{"compound": "gaseous MoH4", "system": "name: molybdenum tetrahydride", "method": "ωB97M-V//ωB97X-D3(BJ)", "remark": "not checked against measurements", "vertical ionization energy [eV]": 9.39, "adiabatic ionisation energy to the rearranged cation [eV]": 7.93, "vertical electron affinity (VEA) [eV]": 0.62, "EA_ad [eV]": 1.28, "negative-ion vertical detachment energy [eV]": 1.76}